formula, symmetry, case, theory, remark, electron effective mass [m_e]
CuInW2O8, P2, -1% uniaxial strain along [001], DFT (PBEsol), doubtful, 1.93
orthorhombic Sr2ZrPbO6, "Amm2, No. 38", -, DFT (PBEsol), -, 0.27
WMo3S8, P-6m2, -, r2SCAN meta-GGA, -, 0.58
rock-salt potassium fluoride, -, uniaxial [001] strain of -1%, revPBE+D3(BJ), -, 0.56
hexagonal Y3CF5, "P-62m, No. 189", at 6 gigapascals, r2SCAN meta-GGA, doubtful, 0.44
SrCO3, Pnma, -, PBEsol+D3, -, 0.59
rhombohedral zinc tin nitride, "R-3m, No. 166", cell parameters taken from ZnGeN2, r2SCAN meta-GGA, -, 0.30
TaNb2AsO10, Pm, "-3% uniaxial strain along [010], other dimensions held", r2SCAN meta-GGA, -, 0.78